TaO(AsO4) (Pnma) | derived from HSE06, and from the study of self-trapping (r²SCAN, with the carrier's self-interaction removed), with any spin-orbit correction | calculated self-trapped electron level above the VBM (any SOC correction included in the gap) 3.73 eV
Cs4Ta3VN8 (P-4), (101) surface | r2SCAN (remark: may be polar) | γ_surf 1.4 J m-2
SrY₂ZrN₄ (No. 65) | r2SCAN | ΔH_f -1.7 eV atom⁻¹
ScAl3N4 (Amm2) | r2SCAN | net magnetic moment μ 0.0 Bohr magnetons per atom
Zr₂Ni₃Pd₆Sn (No. 194) | r2SCAN | shear modulus of elasticity 72 GPa | modulus of elasticity in tension 192 GPa
K₂BiS₂ (No. 2) | an optimally tuned hybrid with spin-orbit coupling | calculated band gap 2.6 eV
LaNi₂Zn₃(010) surface (No. 38), ISPIN = 1 | r2SCAN | work function 3.7 eV
Pb₂GeO₆ (No. 60), copper at an interstitial site | r2SCAN (remark: may include the filling of a band) | binding energy of a single interstitial Cu atom -0.07 eV
MgPdTeO₆ (No. 149) | DD-RSH-CAM with spin-orbit coupling | calculated band gap 4.5 eV
HfInB (P-3m1), (0001) surface | r2SCAN | γ_surf 0.4 J m-2
gahnite (ZnAl₂O₄), (100) surface plane | r²SCAN+rVV10 | E_vac − E_VBM (semilocal DFT) 6.56 eV | semi-local DFT electron affinity (EA) 1.79 eV
Ca₄Al₆O₁₂(O₂) (No. 42) | HSE06 | volume 15 Å³ per atom
Ca3SiO (C2/c) | r²SCAN+rVV10 | ΔH_f -1.5 eV atom⁻¹
ZnIn₃Al₃SnN₈ (No. 1) | r²SCAN+rVV10 | volume 13 Å³ per atom
LiCu₃Ti₂O₆ (No. 12) | vdW-DF-cx | D_calc 4.89 g/cm^3 | signed distance to the hull of all other phases (positive above) -9 meV atom⁻¹
Cs₂MnReN₄ (No. 36) | r2SCAN | ΔH_f -0.4 eV atom⁻¹
Ti11SnO24 (P-31m) | r2SCAN | shear modulus of elasticity 117 GPa | modulus of elasticity in tension 298 GPa
Bi2SiO4(SO4) (I-4) | r²SCAN+rVV10 | D_calc 7.11 g/cm^3 | signed distance to the hull of all other phases (positive above) 99 meV atom⁻¹ | cohesive energy per atom 4.81 eV atom⁻¹
HfZrC2 (I41/amd), (001) surface | r2SCAN | γ_surf 1.8 J m-2
Cd9Te7Se2 (F-43m), interstitial Ag | r²SCAN+rVV10 (remark: may include the filling of a band) | binding energy of a single interstitial Ag atom 0.01 eV
Ba₂BiScO₆(311) surface (No. 225) | r2SCAN (remark: may be polar) | γ_surf 1.1 J m-2
BiNb₂O₆ (No. 26) | r2SCAN (remark: with spin-orbit coupling) | signed distance to the hull of all other phases (positive above) 140 meV atom⁻¹
NaSr₄Ir₁₂B₁₂ (No. 22) | r2SCAN | shear modulus of elasticity 67 GPa | modulus of elasticity in tension 179 GPa
Cu₂VBr₅ (No. 87) | r2SCAN | volume 24 Å³ per atom
Hf₁₂Nb₃₇Ge₂₃ (No. 6) | r2SCAN | ΔH_f -0.6 eV atom⁻¹
Sr₂Ca₅Zn₂As₂Se₆ (No. 164) | G0W0 with spin-orbit coupling | calculated band gap 1.7 eV
tau1-Fe₃Al₃Si₂(101̄) surface | RPBE | non-dissociative NH₃ adsorption energy with the RPBE functional -0.83 eV
NbRuSi2 (Pnnm) | r2SCAN | bulk modulus K 215 GPa
Re₄IrN (No. 187) | r2SCAN | shear modulus of elasticity 228 GPa | modulus of elasticity in tension 575 GPa
V2SiC (P63/mmc) | r2SCAN | D_calc 5.27 g/cm^3 | signed distance to the hull of all other phases (positive above) 41 meV atom⁻¹ | cohesive energy per atom 5.99 eV atom⁻¹ | Fermi-level density of states 0.48 per eV per atom
ZnSnP₂ (No. 166) | r²SCAN+rVV10 | net magnetic moment μ 0.0 Bohr magnetons per atom
NaLiRh₅CuAu₄In₂₀ (No. 8) | r2SCAN | ΔH_f -0.3 eV atom⁻¹